{"compound": "cesium copper fluoride (CsCu2F3)", "space_group": "Immm", "method": "evGW0@r2SCAN", "computed smallest direct gap [eV]": 2.845}
{"compound": "Ta-Cr compound Ta3Cr", "space_group": "P4/mmm", "system": "(100) biaxial strain, ε = +2%", "method": "MS1", "electronic DOS in a window of about ±0.2 eV centered on the Fermi energy [states/eV per atom]": 1.093, "avg. Fermi velocity v_F [10⁵ m/s]": 4.527, "elastic strain energy [meV/atom]": 9.481, "direction-averaged in-plane stress σ_ip (positive for tension) [GPa]": 5.076}
{"compound": "Ta3Mo3Ge2Si", "space_group": "P-62m", "method": "DFT-PBEsol", "min. optical phonon freq. at Γ (imag. as negative) [cm^-1]": 85.94, "ρ_ab (phonon-limited, 300 K) [μΩ cm]": 83.71, "e-ph resistivity at 300 K (I ∥ c) [μΩ cm]": 33.80, "electron-phonon coupling strength λ": 0.317, "mean free path l_e of conduction electrons at 300 K [nm]": 4.899}
{"compound": "Ba4N2HI", "space_group": "R-3m", "method": "r2SCANh", "computed band-gap energy [eV]": 1.95}
{"compound": "barium strontium magnesium oxide (BaSrMg3O5)", "space_group": "Imm2", "method": "DFT-r2SCAN", "remark": "doubtful: the cell and its end members may not have kept one structure", "energy of mixing ΔE_mix (reference states: Sr2Mg3O5 and Ba2Mg3O5, both in space group Immm) [meV/atom]": 12.09}
{"compound": "Ca3SiS", "space_group": "Imma", "method": "DFT-HSE06", "highest Γ-point phonon frequency of the simulation cell [cm^-1]": 338.1}
{"compound": "La-Ir-In compound LaIrIn3", "space_group": "I4mm", "method": "DFT-PBEsol", "electronic DOS in a window of about ±0.2 eV centered on the Fermi energy [states/eV per atom]": 0.583, "modulus of rigidity (Hill average) [GPa]": 21.93, "VRH Young's modulus [GPa]": 60.28, "C11 [GPa]": 100.8, "C12 [GPa]": 72.86, "C13 [GPa]": 66.63}
{"compound": "Ca-Ir-Ru-Sn compound CaIrRuSn2", "space_group": "I-4m2", "method": "DFT-r2SCAN", "remark": "without LO-TO splitting", "highest phonon wavenumber at q = 0 (without LO–TO splitting) [cm^-1]": 241}
{"compound": "magnesium zinc oxide (Mg2Zn3O5)", "space_group": "R3m", "method": "DFT-r2SCAN", "crystallographic density D_x [g cm⁻³]": 4.560, "average nearest-neighbour interatomic distance [Å]": 1.970, "a [Å]": 3.230, "c-axis length [Å]": 39.26, "mean distance d_avg of the 4 nearest atoms from the O site [Å]": 1.973}
{"compound": "AlGaS2F2", "space_group": "Pm", "method": "PET-MAD-S 1.6+D3(BJ) (machine-learned potential)", "cell volume per atom [A^3/atom]": 18.9}
{"compound": "CsBeBrCl2", "space_group": "Cc", "system": "uniaxially strained by +2.4% along [100], zero transverse strain", "method": "HSE06+BSE", "electron–hole binding energy of the lowest direct excitonic state [eV]": 0.905, "energy of the first bright exciton [eV]": 5.504, "BSE refractive index at 589 nm": 1.762}
{"compound": "AlSF", "space_group": "P4/nmm", "method": "DFT-HSE06", "cell volume per atom [A^3/atom]": 14.7}
{"compound": "cadmium mercury telluride (Cd2Hg3Te5)", "space_group": "R3m", "method": "optB88-vdW", "cell volume per atom [A^3/atom]": 37.0}
{"compound": "indium bismuth oxide (InBiO2)", "space_group": "R-3m", "method": "DFT-r2SCAN", "electronic DOS in a window of about ±0.2 eV centered on the Fermi energy [states/eV per atom]": 0.132}
{"compound": "MgYPdGa", "space_group": "F-43m", "method": "DFT-HSE06", "electronic DOS in a window of about ±0.2 eV centered on the Fermi energy [states/eV per atom]": 0.412, "avg. Fermi velocity v_F [10⁵ m/s]": 7.346}
{"compound": "Ba2Al3Si", "space_group": "P-6m2", "method": "DFT-r2SCAN", "electronic DOS in a window of about ±0.2 eV centered on the Fermi energy [states/eV per atom]": 0.592, "directionally averaged bare plasma frequency [eV]": 3.029, "intraband plasma energy for polarisation parallel to the basal plane [eV]": 3.631, "unscreened plasma frequency along c [eV]": 1.074, "direction-averaged resistivity scaling figure of merit (ρ_0λ) [10⁻¹⁶ Ω m²]": 24.14, "resistivity–mean free path product in the basal plane [10⁻¹⁶ Ω m²]": 16.97}
{"compound": "GeSi2", "space_group": "P-3m1", "system": "(0001) biaxial strain, ε = -0.5%", "method": "DFT-PBEsol", "elastic strain energy [meV/atom]": 0.669, "direction-averaged in-plane stress σ_ip (positive for tension) [GPa]": -1.036}
{"compound": "Cu-Pd-Zn-Ga compound CuPdZnGa", "space_group": "F-43m", "method": "DFT-PBEsol", "compression modulus [GPa]": 151}
{"compound": "Ti-Cu compound TiCu7", "space_group": "Fm-3m", "method": "WC", "net magnetic moment μ [μB/atom]": 0.09}
{"compound": "Zr2Ti2PbSb", "space_group": "I4mm", "method": "vdW-DF3-opt1", "ΔH_f [eV/atom]": -0.43}
{"compound": "SnCl4", "space_group": "I-42m", "method": "vdW-DF-cx", "cell volume per atom [A^3/atom]": 30.6}
{"compound": "cesium beryllium arsenide (CsBeAs)", "space_group": "C2/m", "method": "AFQMC", "cohesive energy (E_coh) [eV/atom]": 2.966}
{"compound": "Y-Ru-Mg compound Y2RuMg", "space_group": "P4/mmm", "method": "DFT-HSE06", "compression modulus [GPa]": 57}
{"compound": "In4AsP3", "space_group": "Pm-3m", "system": "uniaxial strain ε = -1% along [110]", "method": "DFT-PBEsol", "min. optical phonon freq. at Γ (imag. as negative) [cm^-1]": 37.05}